Calculated properties

Calculations on a two-dimensional (2D) nanosheet of In8 S3 Se3 Te2 with HSEsol (remark: doubtful) yield an electron affinity (EA) of 4.13 eV.
With r2SCAN+D3(BJ), we obtain for the neutral P vacancy (VP) (site 1 of 4) in As4 Ga1 In7 P4 (R3m) (48-atom supercell, elemental reference states) an E_f of 3.00 eV.
Calculations on Pt substituting for Pd (site 1 of 3) in Mg2Pd8Zn (P4/mmm) (1 in 32) with r2SCAN meta-GGA yield a substitutional energy of -0.20 eV.
With DFT-LDA, we obtain for the neutral Mg vacancy (VMg) (site 2 of 3) in ordered Mg0.375Cd0.625Te (Pm) (32-atom supercell) a theoretical widest DOS gap near the Fermi level EF of 0.996 eV and a theoretical HOMO-LUMO energy gap ΔEHL of 0.000 eV.
With HSE06 hybrid DFT, we obtain for the Co2 Ga4 Ir1 Ni1(11-20) surface (R-3m) (8.2 Å slab) (remark: doubtful: the cells may be in different spin or electronic states, so their differences needn't come from the stated change) a net magnetization of 0.36 μB per atom.
Calculations on C4 Fe1 Sc3 (Immm) with r2SCAN meta-GGA yield a net magnetization of 0.23 μB per atom.
Calculations on a neutral O interstitial in Hf2GaBi3 (P-4m2) (24-atom cell, from the pure elements) with MACE-MPA-0 (machine-learned potential) yield an E_f of -3.64 eV.
Calculations on Ag2 Cu3 Hg2 Pt1 (Pmmm) with HSE06 hybrid DFT (remark: doubtful: it includes the strain energy of another functional's geometry) yield a ΔEf of -0.01 eV per atom.
Calculations on the Al3 Mn1 Rh2(101) surface (P4/mmm) (11.2 Å slab) with r2SCAN meta-GGA (remark: doubtful) yield an E_vac − EF of 4.09 eV.
Calculations on the (110) surface of ScZrRuIn (P4mm) (6.8 Å film) with DFT-LDA (remark: doubtful: it includes the strain energy of another functional's geometry) yield an E_surf of 1.77 J/m2.
Calculations on the tetragonal double perovskite Cs2AgAuCl6(100) surface (3.6 Å slab) with HISS+SOC yield a theoretical Eg (direct) of 3.211 eV.
With HSE06 hybrid DFT, we obtain for a (001)-oriented slab of Bi1 Ir1 O4 (with a thickness of about 7 Å, orientation given in the ordered crystal's own axes) a theoretical bandgap energy of 0.00 eV.
Calculations on the barium zincate(110) surface (Pna2_1) (9.6 Å slab) with DFT-LDA yield an electron affinity (EA) of 1.59 eV.
Calculations on Ru1 Si1 Ti1 (P-62m) with HSE06 hybrid DFT (remark: doubtful: the average over energy may be far from the value at the Fermi level itself, and can even change the other way) yield a density of states within about 0.4 eV of the Fermi energy of 0.388 states/eV per atom.
Calculations on a neutral Se vacancy (6-fold site) in a sheet of Sb3Se4 (28-atom cell, Sb-rich) with DFT (PBEsol) yield an E_f of -0.42 eV.
Calculations on W at the Nb position (WNb) (site 1 of 2) in Hf1 N4 Nb2 Zr1 (P3m1) (1 in every 8 substituted) with DFT (PBEsol) yield a substitutional energy of 2.07 eV.